Calculated properties

Calculations on InCu3O2(110) (space group Cmce) (9.2 Å thick layer) with DFT (PBEsol) yield a surface energy of 0.56 J/m².

With HSE03, we obtain for the (10-10) surface of Mg6RhBi2 (space group P-62m) (14.0 Å film) (remark: doubtful: it includes the strain energy of another functional's geometry) a surface energy of 0.43 J/m².

With PET-OMat-S+D3(BJ) (machine-learned potential), we obtain for the (010) surface of LiMgCl2Br (space group P21/m) (11.3 Å film) a surface energy of 0.40 J/m².

With r2SCAN meta-GGA, we obtain for Pd5Sn(10-10) (space group R32) (6.9 Å thick layer) a surface energy of 1.60 J/m².

Calculations on Sc2S(101) (space group P4/nmm) (10.1 Å thick layer) with MS-PBEl (remark: doubtful: it includes the strain energy of another functional's geometry) yield a surface energy of 1.24 J/m².

With HSE06 hybrid DFT, we obtain for the (010) surface of Ti3AuAl2 (space group Cmmm) (17.6 Å film) (remark: doubtful: it includes the strain energy of another functional's geometry) a surface energy of 1.97 J/m².

With mBEEF, we obtain for the (10-10) surface of Mg2HfPt3 (space group P-3m1) (3.9 Å film) (remark: doubtful: it includes the strain energy of another functional's geometry) a surface energy of 1.59 J/m².

With r2SCAN meta-GGA, we obtain for K3Na2I5(010) (space group Immm) (13.7 Å thick layer) a surface energy of 0.10 J/m².

With DFT (PBEsol), we obtain for YbHg(110) (space group Pm-3m) (10.4 Å thick layer) a surface energy of 0.88 J/m².

Calculations on RuRh2Ga3(10-10) (space group P-3m1) (3.7 Å thick layer) with r2SCAN meta-GGA yield a surface energy of 2.07 J/m².

With PET-OMAD-S (machine-learned potential), we obtain for Pd5Au2Te(100) (space group I4/mmm) (4.1 Å thick layer) a surface energy of 1.32 J/m².

Calculations on Ca2PtAu(010) (space group P21/m) (4.4 Å thick layer) with r2SCAN meta-GGA yield a surface energy of 0.91 J/m².

With HSE06 hybrid DFT, we obtain for IrCuO4(110) (space group I41md) (8.8 Å thick layer) (remark: doubtful: it includes the strain energy of another functional's geometry) a surface energy of 1.00 J/m².

Calculations on HfMoN2(010) (space group Pnma) (4.5 Å thick layer) with r2SCAN meta-GGA yield a surface energy of 2.46 J/m².

With SevenNet-0 (machine-learned potential), we obtain for YTaN2O(010) (space group Pmc21) (18.4 Å thick layer) a surface energy of 0.68 J/m².

Calculations on MgTiAuAg(110) (space group F-43m) (4.6 Å thick layer) with MACE-MPA-0 (machine-learned potential) yield a surface energy of 0.99 J/m².

Calculations on Fe3Ni(010) (space group Immm) (9.8 Å thick layer) with DFT (PBEsol) yield a surface energy of 2.55 J/m².

Calculations on KMnSbI6(11-20) (space group P312) (7.6 Å thick layer) with r2SCAN meta-GGA yield a surface energy of 0.08 J/m².

With r2SCAN meta-GGA, we obtain for Ta8Rh(110) (space group I4/mmm) (13.6 Å thick layer) a surface energy of 2.84 J/m².

Calculations on the (11-20) surface of BaSrF2 (space group R-3m) (4.4 Å film) with r2SCAN meta-GGA yield a surface energy of 0.40 J/m².

With PET-OMat-S (machine-learned potential), we obtain for La5RuSn2(010) (space group Pbam) (18.7 Å thick layer) a surface energy of 0.72 J/m².

Calculations on MgLaPdSi2(100) (space group I-4m2) (6.3 Å thick layer) with DFT-LDA (remark: doubtful: it includes the strain energy of another functional's geometry) yield a surface energy of 1.61 J/m².

With MACE-MPA-0 (machine-learned potential), we obtain for the (110) surface of MnAl (space group Pm-3m) (18.5 Å film) a surface energy of 1.73 J/m².

With SOGGA, we obtain for the (110) surface of CuSbS2 (space group C2/c) (14.7 Å film) (remark: doubtful: it includes the strain energy of another functional's geometry) a surface energy of -0.04 J/m².